According to r²SCAN+rVV10, single W atom on freestanding 1T-HfS2 monolayer with one S vacancy in the top S layer (adatom arriving from the upper side, at its relaxed position, 47-atom periodic layer) has a HOMO energy relative to the vacuum level on the atom's side of -5.51 eV and an E_LUMO − E_vac (atom side) of -4.69 eV.
According to HSE06+rVV10 on r²SCAN+rVV10 geometries, single Ni atom on freestanding pristine monolayer GaSe (landing site, 64 atoms in the sheet supercell) has a HOMO energy relative to the vacuum level on the atom's side of -6.13 eV and an E_LUMO − E_vac (atom side) of -3.55 eV.
According to HSE06+rVV10 on r²SCAN+rVV10 geometries, single Sr atom on freestanding pristine monolayer InSe (landing site, 64 atoms in the sheet supercell) (remark: the spin state depends on the k-mesh) has a HOMO energy relative to the vacuum level on the atom's side of -3.47 eV and an E_LUMO − E_vac (atom side) of -2.87 eV.
According to HSE06+rVV10 on r²SCAN+rVV10 geometries, lone tungsten atom on a free-standing one-layer 1T-PtSe2 membrane with two Se vacancies, one in each face and as near each other as possible (landing site, 46 atoms in the sheet supercell) has a HOMO energy relative to the vacuum level on the atom's side of -5.74 eV and an E_LUMO − E_vac (atom side) of -4.93 eV.